DFT results

compound	space group	case	theory	remark	result
Ru4FeIr4	I4/mmm	(110) surface, 11.3 Å film	r2SCAN	-	mean distance to the nearest neighbour 2.591 Å; distance between the film's outermost nuclei 9.340 Å; shortest distance between two atoms 2.571 Å
(100) PdCuGa surface	#107	6.2 Å slab	PET-MAD-S 1.6 (machine-learned potential)	-	surface energy 1.5 J/m²
Sc5Ag4Al	P4/mmm	neutral Sc-on-Ag antisite (14-fold site), 40-atom cell	PBEsol	-	density of states within about 0.4 eV of the Fermi level 1.022 states/eV per atom
BaPtGaSnGe	#39	-	LAK	doubtful: it includes the strain energy of another functional's geometry	energy of formation -0.6 eV per atom
(110) MgCo₃Al₂ surface	#123	8.1 Å slab	PBEsol	-	surface energy 2.2 J/m²
Fe2Al3Si	Fd-3m	Co substituting for Si, 1 in 4	r2SCAN	doubtful	lattice constant a 10.76 Å; mean distance from the doped site to its 12 nearest neighbours 2.538 Å; change in volume per atom 2.609 %
(110) Y₂ScCu₃ surface	#123	9.5 Å slab	r²SCAN+D3(BJ)-ATM	-	density of states within about 0.2 eV of the Fermi level 0.859 states/eV per atom
(010) WIrO₄ surface	#65	6.7 Å slab	LDA	-	surface energy 1.6 J/m²
VIr3	Pm-3m	(311) surface, 3.4 Å film	PBEsol	-	density of states within about 0.2 eV of the Fermi level 1.458 states/eV per atom
Mg2Sc3MnS8	R-3m	Na substituting for Mg, 1 in 4	PBEsol	-	substitution energy 1.1 eV
(010) La₆Co₂N surface	#12	7.7 Å slab	HSE06	-	work function 2.3 eV
SrPuO4	R-3m	S substituting for O (4-fold site), 1 in 16	r²SCAN+SOC	doubtful	density of states within about 0.4 eV of the Fermi level 0.365 states/eV per atom
Sr₂Bi₂O₂Se₃	#12	point defect As_Se (10-fold site), site fraction 1/9	r2SCAN	-	lattice constant a 13.58 Å; lattice constant b 4.083 Å; lattice constant c 9.608 Å; mean distance from the doped site to its 10 nearest neighbours 3.225 Å; change in volume per atom -0.443 %
CaBi2O6	P-31m	-	r2SCAN	-	hole mass (harmonic mean over directions) 3.598 m_e
CuRhF₆	#163	-	SevenNet-l3i5+D3(BJ) (machine-learned potential)	-	energy of formation -1.5 eV per atom
(001) Gd₂SCl₄ surface	#15	3.4 Å slab	HISS	-	largest spin moment on one atom 6.989 μB